Computed values

1. Ti₁₀PdSb₅ (C2), Ti_Sb⁰ (next to 2 Pd and 8 Ti), supercell size: 32 atoms: DFT (PBEsol) N(E) within ~0.4 eV of E_F 1.030 states/eV per atom
2. La₂Pd₃Ga₄Sn (P4̄m2), La_Ga⁰ (site 3 of 3), supercell size: 30 atoms: HSE06 hybrid DFT N(E) within ~0.4 eV of E_F 0.412 states/eV per atom
3. TaWV2S8 (P-6m2), neutral S vacancy (site 4 of 4), 36-atom cell: rVV10 N(E) within ~0.4 eV of E_F 0.421 states/eV per atom, spin polarization near E_F -24.11 %, total magnetization of the cell 5.517 μ_B, highest spin magnetic moment among all atomic sites 0.841 μ_B
4. Pt₈Te (I4/mmm): HSE06 hybrid DFT N(E) within ~0.4 eV of E_F 0.709 states/eV per atom
5. CaMg₂Au₂ (P2/m), Pd_Au, 1 of 12 replaced: r2SCAN meta-GGA N(E) within ~0.4 eV of E_F 0.426 states/eV per atom
6. BaTi₄O₆ (P4/mmm), Va_O⁰ (4-fold site), supercell size: 33 atoms: DFT (PBEsol) N(E) within ~0.4 eV of E_F 0.532 states/eV per atom
7. Pt₂Ni₃Cu₅ (P6̄m2): DFT-LDA N(E) within ~0.4 eV of E_F 0.990 states/eV per atom
8. HfNb₃V₂N₆ (P3m1), Va_V⁰ (site 1 of 2), supercell size: 48 atoms: r2SCAN+D3(BJ)-ATM+SOC N(E) within ~0.4 eV of E_F 0.354 states/eV per atom
9. Co₂Pt₃ (I4/mmm): HSE06 hybrid DFT N(E) within ~0.4 eV of E_F 0.313 states/eV per atom, spin polarization near E_F -27.25 %, highest spin magnetic moment among all atomic sites 2.409 μ_B
10. Sc₃Ru₂In₃ (P31m), Inᵢ⁰, supercell size: 24 atoms: r2SCAN+D3(BJ)+SOC N(E) within ~0.4 eV of E_F 0.648 states/eV per atom
11. BaPtSn₃ (I4mm), Va_Pt⁰, supercell size: 25 atoms: HSE06 hybrid DFT N(E) within ~0.4 eV of E_F 0.318 states/eV per atom
12. SnPtS₃Te (P3m1): v2-sregTM N(E) within ~0.4 eV of E_F 0.352 states/eV per atom
13. ordered Mg₁.₇₅Cd₀.₂₅Rh (C2/m), small pair separation: DFT (PBEsol) N(E) within ~0.4 eV of E_F 0.439 states/eV per atom, binding energy E_b of the defect pair (negative for attraction) 0.018 eV
14. Pd₆Au₅Zn (Immm), Pt_Au (site 2 of 3), 10% Pt doping: HSE06 hybrid DFT N(E) within ~0.4 eV of E_F 0.413 states/eV per atom
15. Mg₄In₄Sn (I4/mmm), In_Mg⁰, supercell size: 27 atoms: HSE06 hybrid DFT N(E) within ~0.4 eV of E_F 0.356 states/eV per atom
16. SrRh₂P₂ (I4/mmm), Pᵢ⁰, supercell size: 25 atoms: HSE06 hybrid DFT N(E) within ~0.4 eV of E_F 0.485 states/eV per atom
17. Fe₅Co (P3̄m1), Zn_Fe (site 2 of 5), 10% Zn doping: DFT (PBEsol) (remark: doubtful: it relaxed to a cell whose proportions differ from the given one's by over 8%) N(E) within ~0.4 eV of E_F 1.285 states/eV per atom, spin polarization near E_F -0.34 %, total magnetization of the cell 1.523 μ_B, highest spin magnetic moment among all atomic sites 1.077 μ_B
18. Sn₂Si₆C₇Ge (Cm), Sn_Si⁰ (site 4 of 6), supercell size: 32 atoms: HSE06 hybrid DFT N(E) within ~0.4 eV of E_F 0.038 states/eV per atom
19. L12 TiRh₃, Cu_Rh, 8.33% Cu doping: HSE06 hybrid DFT N(E) within ~0.4 eV of E_F 0.541 states/eV per atom
20. YbMgGe (Pnma): HSEsol N(E) within ~0.4 eV of E_F 0.105 states/eV per atom
21. ordered Ta₀.₅Nb₀.₅W₂ (P1̄): DFT-LDA N(E) within ~0.4 eV of E_F 0.432 states/eV per atom
22. Hf₅Ga₂C₃ (P1̄), Va_Hf⁰ (site 3 of 3), supercell size: 30 atoms: HSE06 hybrid DFT N(E) within ~0.4 eV of E_F 0.215 states/eV per atom
23. TaNbCAs (P3̄m1), Sn_As, 1 of 8 replaced: HISS N(E) within ~0.4 eV of E_F 0.250 states/eV per atom
24. Pt2B (P63/mmc), Sb substituting for Pt, 1 in 16: HSE06 hybrid DFT N(E) within ~0.4 eV of E_F 0.267 states/eV per atom